Computed values

| formula | symmetry | functional | remark | lowest ω_opt(Γ) (< 0 if imaginary) [cm-1] |
|---|---|---|---|---|
| Ge₃C | #156 | DFT-PBEsol | - | 49.44 |
| Ni₂Fe | #139 | SevenNet-l3i5 (machine-learned potential) | - | 158.8 |
| Al₅Ni₂CoRh₂ | #12 | PET-OMat-S (machine-learned potential) | - | 119.4 |
| Ti4HgPbC2 | P-6m2 | PET-OMAD-S (machine-learned potential) | - | 43.54 |
| MoPBr | #186 | PBE+D3(BJ) | - | 40.99 |
| ZnSiN₂ | #160 | PET-OMAD-S+D3(BJ) (machine-learned potential) | - | 174.0 |
| Pd₂CoTi₃Ge₃ | #38 | SevenNet-l3i5 (machine-learned potential) | - | 77.78 |
| InCuNi | #156 | PET-OMat-S (machine-learned potential) | - | 73.43 |
| HfTiCSi | Pmn21 | SevenNet-0 (machine-learned potential) | doubtful: it relaxed to a cell whose proportions differ from the given one's by over 8% | 80.62 |
| MoWSi₄ | #12 | PET-MAD-S 1.6 (machine-learned potential) | - | 167.7 |
| SnGeSb₂Te₅ | #8 | PET-OMat-S (machine-learned potential) | - | -77.35 |
| Bi₂SSeTe | #160 | SevenNet-l3i5+D3(BJ) (machine-learned potential) | - | 38.13 |
| Bi₂Sb₂Se₃Te₃ | #8 | DFT-PBE | - | 29.78 |
| GaAgO₂ | #156 | DFT-PBEsol | - | 20.46 |
| Re2Ni4GaAl | C2/m | PET-OMat-S (machine-learned potential) | - | 78.10 |
| Cu₂TiZr | #123 | EAM (force field) | - | 155.6 |
| Al₄BSb₅ | #44 | PET-MAD-S 1.6+D3(BJ) (machine-learned potential) | - | 53.75 |
| CuFe | #123 | EAM (force field) | - | 169.4 |
| Zn₃Hg₂S₄Se | #160 | DFT-PBEsol | - | 20.63 |
| RuMoN₂ | #58 | PET-MAD-S 1.6 (machine-learned potential) | - | -157.2 |
| LuLa₃O₆ | #8 | DFT (LDA) | - | 73.16 |
| TaW2Ge2Si4 | Cm | MACE-MPA-0 (machine-learned potential) | - | 124.7 |
| AgCu2Sn | Pmn21 | DFT-PBEsol | - | 63.74 |
| AlIn₄P₂As₃ | #119 | PET-MAD-S 1.6 (machine-learned potential) | - | 46.75 |
| Zn₃SSeTe | #156 | Stillinger-Weber (force field) | - | 63.88 |
| Pd₂GeSi | #26 | DFT-PBE | - | 84.51 |
| GeSi₂C₂Sn | #119 | MACE-MPA-0 (machine-learned potential) | doubtful: it relaxed to a cell whose proportions differ from the given one's by over 8% | 104.0 |
| Al₅As₄Sb | #160 | DFT-PBEsol | - | 42.12 |
| Al₁₂Nb | #204 | DFT-PBEsol | - | 123.7 |
| AlScSe₃ | #156 | MACE-MPA-0+D3(BJ) (machine-learned potential) | - | 55.66 |
| InSc₄N₅ | #87 | PET-OMAD-S (machine-learned potential) | - | 167.6 |
| CrTaO4 | Cmmm | DFT-PBE | - | 72.31 |